With HSE06 hybrid DFT, we obtain for HgAs₂O₆ (space group P3̄1m) a calculated smallest valence-to-conduction band separation at the same k-point of 3.44 eV.
Calculations on Fe₂Mn₁₃ (space group P4̄2₁m) with r2SCAN meta-GGA yield a bulk modulus K of 78 GPa.
Calculations on the (100) facet of normal spinel magnesium aluminum oxide with r2SCAN meta-GGA yield an ionization energy of 6.52 eV.
With r²SCAN+rVV10, we obtain for Sn₇Cu₄S₁₆ (space group R3m) a Wulff shape elongation of 1, an equilibrium morphology flatness of 1.248, a relative area of the most exposed facet family in the Wulff construction of 59 %, a mean surface energy of the equilibrium morphology of 0.44 J/m², a formation energy ΔEf for a 5 nm crystallite of -0.404 eV atom⁻¹ and an equilibrium morphology sphericity of 0.88.
With the study of adsorption in BEEF-vdW (on RPBE's structures), we obtain for the (101̄0) facet of Ga₄Nb₅ (space group P6₃/mcm) a BEEF-vdW ensemble spread of the H* binding energy of 0.06 eV, a BEEF-vdW ensemble standard deviation of the OH adsorption energy of 0.24 eV and a σ_BEEF-vdW(ΔE_ads(H) − ΔE_ads(OH)) of 0.21 eV.
Calculations on the (100) facet of ordered Mg₀.₇₅Cd₀.₂₅S (space group P4̄3m) with r²SCAN+rVV10 yield a surface energy of 1.01 J/m².
Calculations on N6SO2 (space group C2/c) with r²SCAN+rVV10 yield a bulk modulus K of 12 GPa.
With r2SCAN meta-GGA, we obtain for Y3Al4 (space group Immm) a bulk modulus K of 69 GPa.
Calculations on SnBa₁₅O₄F₂₄ (space group Cm) with PBE0 yield an enthalpy of formation of -3.68 eV atom⁻¹.
With r2SCAN meta-GGA, we obtain for the (100) surface of HfTa3C4 (space group Pm-3m) a r²SCAN adsorption energy of H of -0.053 eV.
Calculations on a neutral N vacancy in CsWN2 (space group Fd-3m) with r2SCAN meta-GGA yield a vacancy-induced change in total magnetic moment of 0.00 Bohr magnetons.
With r2SCAN meta-GGA, we obtain for CdAlSbS (space group Pca21) an enthalpy of formation of -0.57 eV atom⁻¹.